Simulation summary

At the PBEsol level, Nb$_{3}$V$_{2}$Te$_{4}$ [C2/m] shows a crystal density of 8.15 g/cm³, an energy relative to the most stable decomposition products of 31 meV per atom and a D(E$_{F}$) of 0.72 per eV per atom.
At the r2SCAN+rVV10 level, Sc$_{2}$Ag$_{3}$Sb$_{3}$ [P4mm] shows a crystal density of 7.28 g/cm³, an energy relative to the most stable decomposition products of 70 meV per atom, a cohesive energy of the solid of 3.79 eV per atom and a D(E$_{F}$) of 0.37 per eV per atom.
At the r2SCAN level, PdCuC [P6$_{3}$/mmc] shows a net magnetic moment μ of 0.00 μ_B/atom.
At the r2SCAN level, Ni$_{2}$Pt$_{3}$ [P4$_{1}$32] shows a max. atomic moment of 1.01 μB, a volume magnetization μ$_{0M}$ of 0.49 T and a spin polarization ratio at the Fermi energy (absolute value) of 43 %.
At the r2SCAN+rVV10 level, AgGaSnO$_{2}$ [P2/m] shows a mean atomic volume of 15.0 A^3/atom.
According to r2SCAN, Co2C [Pnnm] has a net magnetic moment μ of 0.00 μ_B/atom.
According to r2SCAN, Ti$_{4}$CoNi [F-43m] has a shear modulus of 47 GPa and an elastic modulus (E) of 128 GPa.
At the r2SCAN+rVV10 level, YCuS$_{2}$ [P2$_{1}$/c] shows a crystal density of 4.90 g/cm³ and a cohesive energy of the solid of 5.28 eV per atom.